Simulation summary

HfPtSi [Pnma, #62] (biaxially strained by +1.5% in the (001) plane) was studied in DFT (PBEsol), where its lowest optical phonon frequency at Γ (imaginary shown as negative) equals 70.71 1/cm.